First-principles data

compound  symmetry  theory  result
MAX-phase Ti2GaN  -  LDA  theoretical band gap 0.00 eV
Ca2CdZnSe4  Amm2  r²SCAN  mean electron effective mass 0.22 m_e